DFT results

## Bi-doped 4H-SiC (P6₃mc, 3.0×10²¹ cm⁻³, 6.25% of C sites substituted), periodic array of neutral dopants, site beside 4 Si (hexagonal), at the undoped r2SCAN lattice, site symmetry 3m, no spin-orbit coupling
DFT (r2SCAN) results
remark: not checked against measurements; another form is close in energy, and other methods may prefer it; the valence band edge is ill-defined
calculated mean energy of the second-lowest minority-spin impurity band in the gap (above the valence band edge): 1.30 eV
calculated bottom of the second-lowest minority-spin impurity band in the gap (above the valence band edge): 0.45 eV
calculated top of the second-lowest minority-spin impurity band in the gap (above the valence band edge): 2.39 eV
filling of the second-lowest minority-spin impurity band in the gap: 96 %
share on Bi of the second-lowest minority-spin impurity band in the gap: 32 %
site-projected weight on the neighbors of Bi (second in-gap impurity band from the bottom, minority spin): 24 %

## H interstitial in amorphous In-Ga-Zn-O (In:Ga:Zn = 10:1:1), 177-atom sample no. 4, Fermi level at the conduction band minimum, against ½H2
HISS results
remark: a learned potential made the glass; the activation energy is too high, to judge by measurements
E_f + E_m (lowest formation energy, long-range migration barrier), q = +1: 0.21 eV

## amorphous InGaZnO_x (In/Ga/Zn molar ratio 3/2/1), In atom (neighbours O at 2.12, 2.14, 2.15 and 2.19 Å; nearest metal Zn at 3.10 Å; 2.06 Å from the defect) with the most spin in its sphere at an O vacancy (charge +1; the missing O was bonded to 3 In; nearest metals In at 2.1 Å, In at 2.2 Å, In at 2.3 Å, Ga at 3.0 Å and Ga at 3.4 Å)
HSE06 on r2SCAN geometries results
remark: not checked against measurements; a learned potential made the glass; it may ionize in a larger cell; this method's Ga and In couplings were 30 to 70% too small in two measured radicals; the isotropic part lacks core polarization; this form is never the stable one in HSE06
Fermi contact term for ¹¹⁵In: 2658 MHz
principal ¹¹⁵In hyperfine coupling constant of least magnitude: 2587 MHz
¹¹⁵In A-tensor principal value (middle by absolute value): 2589 MHz
largest-magnitude eigenvalue of the In-115 hyperfine matrix: 2797 MHz

## Al2O3/SiO2 on Si(001), O atom (bonded to 3 Al at 1.76 to 1.98 Å; 4.8 Å into the amorphous Al2O3 from the SiO2/Al2O3 interface nearest the channel's lower face) in a stack
hybrid DFT (HSE06) results
remark: one small model of the interface
IAO atomic charge of oxygen in the electronic ground state: -0.88 e